Simulation summary

formula	symmetry	case	method	remark	result	measured
Hf3C2P	P-3m1	-	SevenNet-0 (machine-learned potential)	-	heat of formation -1.11 eV per atom	-
VWCN	Pm	-	r²SCAN	-	heat of formation -0.66 eV per atom	-
K2H2SSe	Pm	-	GGA-PBEsol	without LO-TO splitting	top zone-centre optical mode 2541 cm-1	-
BeS	P42/mnm	+1% uniaxial strain along [001]	TPSS	-	computed Eg 3.56 eV	unstrained BeS (F-43m): band gap 5.5 eV